monoclinic Ag2Zn3F8 (space group C2/m) | r2SCAN | vib. free energy (50 K): 40 meV atom⁻¹ | vib. free energy (100 K): 36 meV atom⁻¹ | vib. free energy (200 K): 19 meV atom⁻¹ | vib. free energy (298 K): -8 meV atom⁻¹ | vib. free energy (600 K): -132 meV atom⁻¹ | vib. free energy (1000 K): -355 meV atom⁻¹
Cu2CdGeTe2Se2 (space group C2) | r2SCAN+rVV10 | vib. free energy (50 K): 24 meV atom⁻¹ | vib. free energy (100 K): 17 meV atom⁻¹ | vib. free energy (200 K): -8 meV atom⁻¹ | vib. free energy (298 K): -44 meV atom⁻¹ | vib. free energy (600 K): -200 meV atom⁻¹ | vib. free energy (1000 K): -467 meV atom⁻¹
rhombohedral Ba3Ir2O9 (space group R-3c) | r2SCAN | vib. free energy (50 K): 57 meV atom⁻¹ | vib. free energy (100 K): 54 meV atom⁻¹ | vib. free energy (200 K): 41 meV atom⁻¹ | vib. free energy (298 K): 19 meV atom⁻¹ | vib. free energy (600 K): -86 meV atom⁻¹ | vib. free energy (1000 K): -281 meV atom⁻¹
rhombohedral Sr3DyRhO6 (space group R-3c) | r2SCAN | vib. free energy (50 K): 53 meV atom⁻¹ | vib. free energy (100 K): 52 meV atom⁻¹ | vib. free energy (200 K): 40 meV atom⁻¹ | vib. free energy (298 K): 20 meV atom⁻¹ | vib. free energy (600 K): -79 meV atom⁻¹ | vib. free energy (1000 K): -268 meV atom⁻¹
trigonal LiInMo3O8 (space group P3m1) | r2SCAN+U | vib. free energy (50 K): 77 meV atom⁻¹ | vib. free energy (100 K): 76 meV atom⁻¹ | vib. free energy (200 K): 70 meV atom⁻¹ | vib. free energy (298 K): 57 meV atom⁻¹ | vib. free energy (600 K): -15 meV atom⁻¹ | vib. free energy (1000 K): -165 meV atom⁻¹
Mn3WO6 (space group R3) | r2SCAN+U | vib. free energy (50 K): 61 meV atom⁻¹ | vib. free energy (100 K): 59 meV atom⁻¹ | vib. free energy (200 K): 49 meV atom⁻¹ | vib. free energy (298 K): 31 meV atom⁻¹ | vib. free energy (600 K): -62 meV atom⁻¹ | vib. free energy (1000 K): -240 meV atom⁻¹
triclinic MgNiW2O8 (space group P1) | r2SCAN+U | vib. free energy (50 K): 75 meV atom⁻¹ | vib. free energy (100 K): 74 meV atom⁻¹ | vib. free energy (200 K): 66 meV atom⁻¹ | vib. free energy (298 K): 51 meV atom⁻¹ | vib. free energy (600 K): -29 meV atom⁻¹ | vib. free energy (1000 K): -189 meV atom⁻¹
stannite Ag2ZnSnTe4 | r2SCAN+rVV10 | vib. free energy (50 K): 18 meV atom⁻¹ | vib. free energy (100 K): 9 meV atom⁻¹ | vib. free energy (200 K): -22 meV atom⁻¹ | vib. free energy (298 K): -65 meV atom⁻¹ | vib. free energy (600 K): -240 meV atom⁻¹ | vib. free energy (1000 K): -533 meV atom⁻¹
I2O5 (space group P21/c) | r2SCAN+rVV10 | vib. free energy (50 K): 62 meV atom⁻¹ | vib. free energy (100 K): 60 meV atom⁻¹ | vib. free energy (200 K): 47 meV atom⁻¹ | vib. free energy (298 K): 26 meV atom⁻¹ | vib. free energy (600 K): -73 meV atom⁻¹ | vib. free energy (1000 K): -261 meV atom⁻¹
tetragonal YSc(AsO4)2 (space group I-4m2) | r2SCAN | vib. free energy (50 K): 75 meV atom⁻¹ | vib. free energy (100 K): 73 meV atom⁻¹ | vib. free energy (200 K): 65 meV atom⁻¹ | vib. free energy (298 K): 50 meV atom⁻¹ | vib. free energy (600 K): -32 meV atom⁻¹ | vib. free energy (1000 K): -194 meV atom⁻¹
triclinic FeB2O4 (space group P-1) | r2SCAN+U | vib. free energy (50 K): 111 meV atom⁻¹ | vib. free energy (100 K): 111 meV atom⁻¹ | vib. free energy (200 K): 107 meV atom⁻¹ | vib. free energy (298 K): 98 meV atom⁻¹ | vib. free energy (600 K): 44 meV atom⁻¹ | vib. free energy (1000 K): -76 meV atom⁻¹
triclinic C6H12MnN8O4 (space group P-1) | r2SCAN+rVV10 | vib. free energy (50 K): 192 meV atom⁻¹ | vib. free energy (100 K): 191 meV atom⁻¹ | vib. free energy (200 K): 185 meV atom⁻¹ | vib. free energy (298 K): 174 meV atom⁻¹ | vib. free energy (600 K): 120 meV atom⁻¹ | vib. free energy (1000 K): 8 meV atom⁻¹
cubic In3AlSb4 (space group P-43m) | r2SCAN+rVV10 | vib. free energy (50 K): 24 meV atom⁻¹ | vib. free energy (100 K): 18 meV atom⁻¹ | vib. free energy (200 K): -8 meV atom⁻¹ | vib. free energy (298 K): -45 meV atom⁻¹ | vib. free energy (600 K): -203 meV atom⁻¹ | vib. free energy (1000 K): -471 meV atom⁻¹
tetragonal Cu4HfSe4 (space group I-42m) | r2SCAN | vib. free energy (50 K): 25 meV atom⁻¹ | vib. free energy (100 K): 19 meV atom⁻¹ | vib. free energy (200 K): -4 meV atom⁻¹ | vib. free energy (298 K): -39 meV atom⁻¹ | vib. free energy (600 K): -190 meV atom⁻¹ | vib. free energy (1000 K): -450 meV atom⁻¹
tetragonal Cs2CaF4 (space group I4/mmm) | r2SCAN | vib. free energy (50 K): 30 meV atom⁻¹ | vib. free energy (100 K): 25 meV atom⁻¹ | vib. free energy (200 K): 2 meV atom⁻¹ | vib. free energy (298 K): -31 meV atom⁻¹ | vib. free energy (600 K): -176 meV atom⁻¹ | vib. free energy (1000 K): -427 meV atom⁻¹
tetragonal Ag2TiSiO5 (space group P4/nmm) | r2SCAN | vib. free energy (50 K): 67 meV atom⁻¹ | vib. free energy (100 K): 63 meV atom⁻¹ | vib. free energy (200 K): 48 meV atom⁻¹ | vib. free energy (298 K): 25 meV atom⁻¹ | vib. free energy (600 K): -81 meV atom⁻¹ | vib. free energy (1000 K): -275 meV atom⁻¹